[LAK on r2SCAN geometries] amorphous InGaZnO4, Zn atom (bonded to 4 O and 1 H; to 5 O without the defect; 1.68 Å from the defect) at interstitial H (charge -1; as H on metal; nearest metals Zn at 1.6 Å, Zn at 1.7 Å, In at 3.2 Å, In at 3.2 Å and Ga at 3.3 Å) (remark: such values missed their lab check; a learned potential made the glass; usually not the lowest form at this charge): ⁶⁷Zn quadrupolar coupling constant C_Q = 17.7 MHz